First-principles data

Q: What does RPBE//r2SCAN+rVV10 give for the etch step *NbF3 + *F → NbF4(g) (the Nb is an adatom, and takes F from the terrace) on Nb(110) with 7.3 F per nm² on its terrace (1.23 nm² cell) (remark: not checked against measurements; the open-shell product is less sure)?
A: The energy of reaction with the products at infinite separation is 1.55 eV, the product desorption energy is 1.61 eV and the product desorption energy, starting from its lowest-energy adsorption mode found is 1.93 eV.

Task: estimate the optB88-vdW//rev-vdW-DF2 result for the H-transfer step from adsorbed CHNH2 to the Mo(111) surface, CHNH2* → CHNH* + H* (remark: not checked against measurements).
Answer: energy change of the surface reaction, each species adsorbed on its own -0.58 eV

Q: What does PBE0-D3(BJ) on r2SCAN+rVV10 geometries give for the reaction Si-N + NH3 → Si-NH2 + H-N of one molecule with one Si-N bond in amorphous Hf2Si2O5N2 (lowest found in a search over such bonds) (remark: the same calculation in r2SCAN+rVV10 missed its lab check on reaction energies; a learned potential made the glass; the search is unsure in glasses with a metal)?
A: The reaction energy ΔE referenced to the isolated molecule and the bare glass, negative if favorable is -1.54 eV.

Q: What does r2SCAN+rVV10//rev-vdW-DF2 give for the reaction CH3CHC(O)CHCHC* + O* → CH2CHC(O)CHCHC* + OH* on the Rh(211) surface (remark: not checked against measurements; the slab's lower magnetic state isn't used)?
A: The energy change of the surface reaction, each species adsorbed on its own is -0.61 eV.

Task: estimate the optB88-vdW//rev-vdW-DF2 result for the reaction BHN(C(CH3)(NCH(CH3)2))(CH(CH3)2)* → iPr-amd* + BH* on Cu(111) (iPr-amd: N,N'-diisopropylacetamidinate) (remark: not checked against measurements).
Answer: energy change of the surface reaction, each species adsorbed on its own 1.00 eV

Task: estimate the r2SCAN+rVV10//rev-vdW-DF2 result for MoOI2* → MoOI* + I* on the Si-terminated (10-11) surface of hexagonal MoSi2 (remark: this method puts whole depositions too far uphill; the surface itself rearranges).
Answer: energy change of the surface reaction, each species adsorbed on its own -0.14 eV

Q: What does rev-vdW-DF2//r2SCAN+rVV10 give for the reaction SiH2Cl2 → SiH2Cl* + Cl* (opening one of the surface's Si-Ge bonds) on chlorine-passivated Si0.5Ge0.5(100)-(2×1) surface with a single Cl on every dimer atom (slab cell with a surface area of 1.22 nm²) (remark: not checked against measurements; one random arrangement of the alloy)?
A: The reaction energy before product desorption, relative to the separated reactants is 1.15 eV.

Task: estimate the r2SCAN+rVV10//rev-vdW-DF2 result for the reaction SiCl3N(C(CH3)(NCH3))(CH3)* → SiCl2N(C(CH3)(NCH3))(CH3)* + Cl* on Co/Si-terminated CoSi(100) (remark: not checked against measurements; a lower, chelated state may have been missed; the slab's lower magnetic state isn't used).
Answer: energy change of the surface reaction, each species adsorbed on its own -1.80 eV

Q: What does optB88-vdW//rev-vdW-DF2 give for surface decomposition of AlCl2F* to AlClF* + Cl* on the Al termination of Al3Ta(110) (remark: this method puts whole depositions too far uphill)?
A: The energy change of the surface reaction, each species adsorbed on its own is 0.59 eV.

Q: What does r2SCAN+rVV10//rev-vdW-DF2 give for the reaction Ru(C2H5)Cp(CO)2* → RuCp(CO)2* + C2H5* on Ru(0001) (remark: this method puts whole depositions too far uphill)?
A: The energy change of the surface reaction, each species adsorbed on its own is -1.28 eV.

Task: estimate the optB88-vdW//rev-vdW-DF2 result for the reaction CHC* → CH* + C* on Co/Si-terminated CoSi2(110) (remark: not checked against measurements).
Answer: energy change of the surface reaction, each species adsorbed on its own 0.16 eV

Q: What does rev-vdW-DF2//r2SCAN+rVV10 give for the reaction [C6H15O3Si]* + Hf(NMe2)4 → NMe2* + [C6H15O3Si]Hf(NMe2)3* (Hf(NMe2)4 = tetrakis(dimethylamido)hafnium) at a full inhibitor layer of trimethoxy(propyl)silane (bound by Si(nPr)(OMe)3 → SiC6H15O3* + ½ H2; 1.8 per nm²) on clean Pt(111) surface (slab cell with a surface area of 1.67 nm²) (remark: not checked against measurements)?
A: The reaction energy before product desorption, relative to the separated reactants is 0.04 eV.